Simulation summary

DFT (r2SCAN) run on SiGe (F-43m) with Tl on 1.56% of the Ge sites (3.7×10²⁰ cm⁻³), ordered alloy, periodic array of neutral dopants, at the undoped r2SCAN lattice, site symmetry -43m (remark: not checked against measurements) finished: ⟨dNN⟩ around Tl = 2.527 Å, displacement of the Tl atom from its ideal lattice site = 0.00 Å, mean NN distance dNN of the replaced atom (undoped host) = 2.402 Å